Simulation summary

Formula & Symmetry & Theory & Remark & Result & lab value \\
\hline
face-centered cubic Pb & - & DFT-LDA & - & density of electronic states g(E) within roughly 0.4 eV on either side of the Fermi level 0.471 states/eV per atom; G$_{H}$ 12.88 GPa; Young's modulus (Voigt–Reuss–Hill average) 35.71 GPa; elastic stiffness constant C$_{11}$ 60.29 GPa; elastic stiffness constant C$_{12}$ 48.20 GPa; elastic stiffness constant C$_{44}$ 21.26 GPa & shear modulus = 5.5 GPa (typical value), Young's modulus = 16 GPa, C11 = 49.5 GPa (fcc, single crystal, 298 K), C12 = 41 GPa (single crystal, 298 K), C44 = 14.4 GPa (fcc, single crystal, 298 K) \\
LaTi$_{2}$PdRh & Fmm2 & DFT (PBEsol) & doubtful: it relaxed to a cell whose proportions differ from the given one's by over 8% & mean atomic volume 19.7 Å^3/atom & - \\
Ba$_{2}$NiGe & Cm & r2SCAN meta-GGA & - & density of electronic states g(E) within roughly 0.4 eV on either side of the Fermi level 0.832 states/eV per atom & - \\
MgSc2O4 & Fd-3m & rigid-ion Morse (force field) & - & mean atomic volume 12.0 Å^3/atom & - \\